Simulation summary

Q: What does DD-PBE0 on HSE06 geometries give for a Si-site vacancy (V_{Si}) in 4H-silicon carbide (4H polytype, charge -2, spin 1, on the quasi-cubic site of Si, about Cs symmetry, nucleus: C with 4 Si at 1.87 to 1.91 Å, 2.95 Å from the atom with the most spin, mean of 2 alike) (remark: not fully relaxed)?
A: The isotropic ¹³C hyperfine coupling a is 9.24 MHz, the axial ¹³C hyperfine coupling b (A∥ = a + 2b) is 1.82 MHz and the net spin on the atom (in its Voronoi cell) is 0.033 electrons.